Simulation summary

formula & space group & theory & remark & enthalpy of mixing ΔH$_{mix}$ from the I4/mmm end members PtB and AuB [meV atom⁻¹] \\
\hline
platinum gold boride (PtAu$_3$B$_4$) & C222, #21 & PBEsol & doubtful: the cell and its end members may not have kept one structure & 29.09 \\
platinum gold boride (PtAuB$_2$) & F222, #22 & LDA & doubtful: it includes the strain energy of another functional's geometry & 69.95 \\